Compound; Space group; Theory; Magnetization M [μB/atom]
Co₂AgAl; P6̄m2; WC; 0.5